Compound & Space group & Case & Method & Remark & Result \\
\hline
NaCl-type barium oxide & - & -1.2% (001) biaxial strain & LDA & - & energy relative to the unstrained cell 3.576 meV/atom; mean in-plane stress, positive in tension -2.262 GPa \\
Zn2Si & Fm-3m & +1% (001) biaxial strain & PBEsol & - & lowest optical phonon at the zone centre (negative if imaginary) 133.3 cm⁻¹ \\
TiVGe & P4/nmm & - & HSE12s+SOC & - & density of states within about 0.4 eV of the Fermi level 0.427 states/eV per atom \\
SrPbHf2O6 & Imm2 & - & optB86b-vdW & - & hole mass (harmonic mean over directions) 1.902 m_e \\
Gd2MnCo2 & Immm & - & HISS & not the ground state; doubtful: it relaxed to a cell whose proportions differ from the given one's by over 8% & density of states within about 0.2 eV of the Fermi level 0.525 states/eV per atom; spin polarisation near the Fermi level 25.07 %; largest spin moment on one atom 7.142 μB \\
γ-titanium aluminide & - & under +3.6% shear between [001] and [110] & PBEsol & - & lowest optical phonon at the zone centre (negative if imaginary) 262.0 cm⁻¹ \\
full-Heusler MnCo2Al & - & +1.6% (001) biaxial strain & MACE-MPA-0 (machine-learned potential) & - & energy relative to the unstrained cell 4.744 meV/atom; mean in-plane stress, positive in tension 4.043 GPa \\
In2TeSe & Cm & ε_[010] = +1%, uniaxial & HSE06+D3 & without LO-TO splitting & highest zone-center phonon 214 cm⁻¹ \\
PtPd2NiGe2 & P-4m2 & - & r2SCAN & - & resistivity from phonons at 300 K (in the basal plane) 24.66 μΩ cm; resistivity from phonons at 300 K (along c) 31.86 μΩ cm; electron-phonon coupling constant λ 0.201; electrons' mean free path at 300 K 15.88 nm \\
TaVCN & P63mc & - & PBEsol & - & volume 9.9 Å³ per atom \\
BaCuGaSi2 & I-4m2 & - & LAK & - & calculated band gap 0.00 eV \\
Sr2SbBr & R-3m & - & PBEsol & doubtful & mean electronic relative permittivity 6.862; long-wavelength refractive index (mean over directions) 2.619 \\
NiPd3In8 & Pm-3m & - & SCAN+rVV10 & doubtful & density of states within about 0.4 eV of the Fermi level 0.339 states/eV per atom \\
CuPt4Al5 & P4/m & - & PBEsol & - & lowest optical phonon at the zone centre (negative if imaginary) 56.56 cm⁻¹ \\
NaLuRuH6 & F-43m & - & PET-OMAD-S (machine-learned potential) & - & lowest optical phonon at the zone centre (negative if imaginary) 111.8 cm⁻¹ \\
MoNi5 & P-1 & - & PBEsol & - & volume 11.1 Å³ per atom \\